formula  space group  system  theory  remark  ΔE_sub [eV]
Mo6SnS8  R-3  Br substituting for S (3-fold site), 1 in 16  DFT-PBEsol  doubtful: it includes the strain energy of another functional's geometry  0.38